With DFT-r2SCAN, we obtain for SrGa2Se2Te2 (Cccm) a conduction-band effective mass of 0.34 m₀.
With DFT-r2SCAN, we obtain for YNbO4 (P2/c) a conduction-band effective mass of 1.99 m₀.